First-principles data

| compound | space group | functional | remark | magnetization M [Bohr magnetons per atom] |
|---|---|---|---|---|
| Nb8RhSi2Sb4 | I-42m, tetragonal | r2SCAN meta-GGA | - | 0.0 |
| Ba3RhO5 | Immm, orthorhombic | r2SCAN meta-GGA | the magnetic order is undecided | 0.1 |
| copper tungsten selenide (Cu2WSe4) | I-42m, tetragonal | vdW-DF-cx | - | 0.0 |
| Au3Ge | I4/mmm | r2SCAN meta-GGA | - | 0.0 |
| HfZr5C5 | C2/m, monoclinic | r2SCAN meta-GGA | - | 0.0 |
| Na7BiO6 | R3, rhombohedral | r2SCANh | - | 0.0 |
| LiNiCu3 | Cmcm | r2SCAN meta-GGA | - | 0.0 |
| HgGeTe | P3m1, trigonal | r2SCAN+rVV10 | - | 0.0 |
| ZnAl10O16 | R3m, rhombohedral | HSE06 hybrid DFT | - | 0.0 |
| La3GaO6 | Cmc21, orthorhombic | HSE06 hybrid DFT | - | 0.0 |
| ZnAlON | P3m1, trigonal | r2SCAN+rVV10 | - | 0.0 |
| GeSi7 | P-43m, cubic | r2SCAN+rVV10 | - | 0.0 |